Ag2 Ca1 Ni2 Si4 Sr1 (space group C222) was studied in HSE06, where its D(E) averaged from about 0.2 eV below to about 0.2 eV above E<sub>F</sub> equals 0.350 states/eV per atom.